Crystal & System & Functional & Remark & Result \\
\hline
amorphous indium gallium zinc oxide with an atomic ratio of In:Ga:Zn = 1:3:2 & Ga atom (bonded to 4 O; 3.87 Å from the defect) at an O vacancy (charge 0; the missing O was bonded to 1 In, 1 Ga and 1 Zn; nearest metals Zn at 1.7 Å, In at 2.0 Å, Ga at 2.6 Å, Zn at 3.2 Å and Ga at 3.6 Å) & HSE06 on r2SCAN geometries & such values missed their lab check; a learned potential made the glass; the sign means little, as η is near 1 & quadrupole coupling C_Q of ⁷¹Ga 9.2 MHz \\
InGaZnO4 in the amorphous state & Ga atom (bonded to 4 O at 1.81 to 1.91 Å), pristine, quenched model 8 & HSE06 on r2SCAN geometries & such values missed their lab check; a learned potential made the glass & quadrupole coupling C_Q of ⁷¹Ga -20.3 MHz \\
Ga2O3 in the amorphous state & Ga atom (bonded to 4 O; 3.58 Å from the defect) at interstitial H (charge +1; as a hydroxyl; nearest metals Ga at 2.4 Å, Ga at 2.5 Å, Ga at 2.6 Å, Ga at 2.7 Å and Ga at 3.2 Å) & LAK on r2SCAN geometries & such values missed their lab check; a learned potential made the glass; the sign means little, as η is near 1 & quadrupole coupling C_Q of ⁷¹Ga -16.9 MHz \\
amorphous indium gallium zinc oxide with an atomic ratio of In:Ga:Zn = 1:1:4 & Ga atom (bonded to 4 O at 1.81 to 1.87 Å) (the higher in coupling of 2 such), pristine, quenched model 3 & HSE06 on r2SCAN geometries & such values missed their lab check; a learned potential made the glass & quadrupole coupling C_Q of ⁷¹Ga -10.3 MHz \\
amorphous Ga-Zn oxide (Ga:Zn = 1:1) & Ga atom (bonded to 4 O; 3.88 Å from the defect) at an O vacancy (charge +2; the missing O was bonded to 1 Ga and 3 Zn; nearest metals Ga at 2.5 Å, Zn at 2.6 Å, Zn at 2.7 Å, Zn at 2.8 Å and Ga at 3.6 Å) & r2SCAN meta-GGA & such values missed their lab check; a learned potential made the glass; includes a lasting rearrangement of the glass & quadrupole coupling C_Q of ⁷¹Ga 19.2 MHz; field-gradient asymmetry η 0.05 \\
amorphous In-Ga-Zn oxide (In:Ga:Zn = 2:3:1) & Ga atom (bonded to 4 O; to 5 O without the defect; 3.26 Å from the defect) at interstitial H (charge +1; as a hydroxyl; nearest metals Ga at 2.6 Å, Zn at 2.6 Å, Ga at 2.6 Å, Ga at 2.9 Å and Ga at 3.3 Å) & LAK on r2SCAN geometries & such values missed their lab check; a learned potential made the glass & quadrupole coupling C_Q of ⁷¹Ga 17.0 MHz \\
amorphous In-Ga-O with In:Ga = 1:1 & Ga atom (bonded to 4 O; 2.35 Å from the defect) at interstitial H (charge -1; as a hydroxyl; nearest metals Ga at 2.4 Å, Ga at 2.5 Å, In at 2.7 Å, In at 2.7 Å and Ga at 2.7 Å) & HSE06 on r2SCAN geometries & such values missed their lab check; a learned potential made the glass; metals trap two of the electrons, and in HSE06 such forms are almost never as stable as charge +1; includes a lasting rearrangement of the glass & quadrupole coupling C_Q of ⁷¹Ga 26.9 MHz \\
amorphous indium gallium zinc oxide with an atomic ratio of In:Ga:Zn = 1:4:1 & Ga atom (bonded to 4 O; 3.20 Å from the defect) at an O vacancy (charge 0; the missing O was bonded to 3 Ga; nearest metals Ga at 1.6 Å, Ga at 1.7 Å, Ga at 2.4 Å, Ga at 2.8 Å and Ga at 3.2 Å) & LAK on r2SCAN geometries & such values missed their lab check; a learned potential made the glass; the sign means little, as η is near 1 & quadrupole coupling C_Q of ⁷¹Ga 19.8 MHz \\
amorphous indium gallium zinc oxide with an atomic ratio of In:Ga:Zn = 1:3:6 & Ga atom (with a share of the trapped electrons; neighbours O at 1.82, 1.87 and 1.93 Å; nearest metal Ga at 2.34 Å; 4.9 Å from the defect) at interstitial H (charge -1; as a hydroxyl; nearest metals Ga at 2.4 Å, Zn at 2.5 Å, Zn at 2.6 Å, Zn at 2.7 Å and Ga at 2.9 Å) & LAK on r2SCAN geometries & such values missed their lab check; a learned potential made the glass; metals trap two of the electrons, and in HSE06 such forms are almost never as stable as charge +1; includes a lasting rearrangement of the glass; the sign means little, as η is near 1 & quadrupole coupling C_Q of ⁷¹Ga -20.1 MHz; field-gradient asymmetry η 0.86 \\